{"formula": "ordered MoSe1.75S0.25", "sg": "No. 8", "xc": "GFN1-xTB (tight binding)", "remark": "doubtful: it relaxed to a cell whose proportions differ from the given one's by over 8%", "direction-averaged hole mass m_h (harmonic mean) [m_0]": 1.276}
{"formula": "Al2BiLaO6", "sg": "No. 123", "xc": "r2SCAN", "remark": "doubtful", "direction-averaged hole mass m_h (harmonic mean) [m_0]": 1.242}
{"formula": "ordered Ba0.5Ca0.5TiO3", "sg": "No. 123", "case": "+1% equibiaxial strain in (001)", "xc": "PBEsol", "remark": "doubtful", "direction-averaged hole mass m_h (harmonic mean) [m_0]": 1.180}
{"formula": "Ba2ZrSnO6", "sg": "P4/mmm", "xc": "PBE", "remark": "doubtful", "direction-averaged hole mass m_h (harmonic mean) [m_0]": 1.204}
{"formula": "CaSnCl4", "sg": "P4/nmm", "xc": "GLLB-SC", "direction-averaged hole mass m_h (harmonic mean) [m_0]": 3.202}
{"formula": "GeO8Ti3", "sg": "No. 12", "xc": "PBEsol", "direction-averaged hole mass m_h (harmonic mean) [m_0]": 2.038, "arithmetic mean of the Voigt and Reuss shear moduli [GPa]": 115.9, "E_VRH [GPa]": 297.3, "Poisson's ratio ν_H in the Hill approximation": 0.283, "longitudinal sound speed in the polycrystalline material [km s⁻¹]": 9.019}
{"formula": "ordered BaHf0.5Zr0.5O3", "sg": "No. 123", "case": "-1.6% equibiaxial strain in (110)", "xc": "PBE", "remark": "doubtful", "direction-averaged hole mass m_h (harmonic mean) [m_0]": 1.257}
{"formula": "Pb2SnTiO6", "sg": "Pmm2", "xc": "PBE", "direction-averaged hole mass m_h (harmonic mean) [m_0]": 0.624}
{"formula": "ordered In0.5Ga0.5Se", "sg": "No. 160", "xc": "PBE+D3(BJ)", "direction-averaged hole mass m_h (harmonic mean) [m_0]": 0.129, "arithmetic mean of the Voigt and Reuss shear moduli [GPa]": 17.73, "E_VRH [GPa]": 44.30, "c11 [GPa]": 76.81, "c12 [GPa]": 22.40}
{"formula": "Pb3SSeTe", "sg": "No. 156", "xc": "PBEsol", "remark": "doubtful", "direction-averaged hole mass m_h (harmonic mean) [m_0]": 0.104}
{"formula": "O4PaY", "sg": "No. 141", "xc": "r²SCAN+D3(BJ)", "direction-averaged hole mass m_h (harmonic mean) [m_0]": 1.116}
{"formula": "ordered ZnGe0.5Si0.5N2", "sg": "No. 7", "case": "+2.25% equibiaxial strain in (001)", "xc": "PBEsol", "direction-averaged hole mass m_h (harmonic mean) [m_0]": 1.087, "average in-plane stress (tensile positive) [GPa]": 8.384}
{"formula": "CaH8Mg3", "sg": "No. 71", "case": "under 4.5 GPa", "xc": "PBE+D3(BJ)", "direction-averaged hole mass m_h (harmonic mean) [m_0]": 0.772}
{"formula": "ordered Hf0.75Zr0.25O2", "sg": "No. 115", "xc": "MS2", "remark": "doubtful", "direction-averaged hole mass m_h (harmonic mean) [m_0]": 1.237}
{"formula": "BiO3Sc", "sg": "No. 161", "xc": "PBEsol", "remark": "doubtful", "direction-averaged hole mass m_h (harmonic mean) [m_0]": 1.983}
{"formula": "Al2HfO6Sr", "sg": "No. 123", "xc": "PBEsol", "remark": "doubtful", "direction-averaged hole mass m_h (harmonic mean) [m_0]": 0.819}
{"formula": "ordered Cd0.5Zn0.5S0.5Se0.5", "sg": "No. 25", "case": "under 0.5 GPa", "xc": "PBE+D3(BJ)", "direction-averaged hole mass m_h (harmonic mean) [m_0]": 0.252}
{"formula": "GeSc2Se2Te2", "sg": "C2", "xc": "PBEsol", "remark": "doubtful: the gap is so narrow that the bands may be inverted", "direction-averaged hole mass m_h (harmonic mean) [m_0]": 0.273}
{"formula": "ordered Sr0.5Ca0.5TiO3", "sg": "No. 65", "case": "at the lattice parameters of SrCaZr2O6", "xc": "r2SCAN", "remark": "doubtful", "direction-averaged hole mass m_h (harmonic mean) [m_0]": 1.296}
{"formula": "MgO4Se", "sg": "No. 63", "xc": "PBEsol", "direction-averaged hole mass m_h (harmonic mean) [m_0]": 2.039}
{"formula": "ordered SnHf0.5Zr0.5O3", "sg": "No. 123", "xc": "PBEsol", "remark": "doubtful", "direction-averaged hole mass m_h (harmonic mean) [m_0]": 0.376}
{"formula": "m-O2Zr", "case": "-4.5% equibiaxial strain in (001)", "xc": "vdW-DF-cx", "direction-averaged hole mass m_h (harmonic mean) [m_0]": 1.010}
{"formula": "Si2GeO6", "sg": "C2", "case": "+2.4% biaxial strain in the (001) plane", "xc": "PBEsol", "remark": "doubtful", "direction-averaged hole mass m_h (harmonic mean) [m_0]": 3.123}
{"formula": "InGa2AlSb4", "sg": "Cm", "xc": "LAK", "direction-averaged hole mass m_h (harmonic mean) [m_0]": 0.143}
{"formula": "AlBN2", "sg": "No. 8", "case": "uniaxially strained by +4.5% along [010], zero transverse strain", "xc": "PBEsol", "remark": "doubtful", "direction-averaged hole mass m_h (harmonic mean) [m_0]": 1.253}
{"formula": "SnGeSiN4", "sg": "Pm", "xc": "PBEsol", "remark": "doubtful", "direction-averaged hole mass m_h (harmonic mean) [m_0]": 1.940}
{"formula": "PbSe", "case": "isolated sheet", "xc": "PBEsol", "direction-averaged hole mass m_h (harmonic mean) [m_0]": 0.114}
{"formula": "Hf2SnGeO8", "sg": "Cmmm", "case": "+0.75% biaxial strain in the (010) plane", "xc": "r2SCAN", "direction-averaged hole mass m_h (harmonic mean) [m_0]": 1.745}
{"formula": "Al4InN6Sc", "sg": "No. 8", "case": "-3% equibiaxial strain in (001)", "xc": "PBE", "remark": "doubtful", "direction-averaged hole mass m_h (harmonic mean) [m_0]": 0.742}
{"formula": "CsF3Pb", "sg": "No. 221", "case": "at the lattice parameters of CsCaF3", "xc": "RPBE+D3", "remark": "doubtful", "direction-averaged hole mass m_h (harmonic mean) [m_0]": 0.210}
{"formula": "WMoS4", "case": "sheet, +2% uniaxial strain in its plane, at right angles to a shortest lattice vector", "xc": "PBE", "direction-averaged hole mass m_h (harmonic mean) [m_0]": 0.467}
{"formula": "ordered ScIn0.5Ga0.5O3", "sg": "No. 164", "case": "-1.6% equibiaxial strain in (0001)", "xc": "rev-vdW-DF2", "direction-averaged hole mass m_h (harmonic mean) [m_0]": 0.779}